Simulation summary

Crystal, Symmetry, System, Functional, Remark, Result
Hg4Mg2TeSSe4, C2/m, -, HISS, -, calculated band gap 0.00 eV
strontium lithium hafnium selenide (Sr2Li2HfSe5), C2/m, -, PBEsol, -, calculated band gap 0.50 eV
stannite-type SnHgCu2S4, -, (001) in-plane biaxial strain of -0.75%, MACE-MPA-0 (machine-learned potential), -, lowest optical phonon at the zone centre (negative if imaginary) 46.08 cm⁻¹
ordered Sb2Te0.5Se2.5, Cm, -, BEEF-vdW, -, electron effective mass 0.20 electron masses
Hg3Zn2Te5, I-4m2, +2.4% uniaxial strain along [001], PBEsol, without LO-TO splitting, highest zone-center phonon 180 cm⁻¹
Sr3Ba3P3ICl2, Cm, (001) in-plane biaxial strain of -1.2%, r2SCAN, -, calculated band gap 1.62 eV
SrAsH, P2_1/m, "+1.6% biaxial strain parallel to (010), zero out-of-plane strain", DD-RSH-CAM, -, calculated band gap 1.52 eV
3R-MoSe2, R3m, "under uniaxial strain of -3% in the [11-20] direction, other dimensions fixed", r2SCAN+D3(BJ), -, lowest optical phonon at the zone centre (negative if imaginary) 172.1 cm⁻¹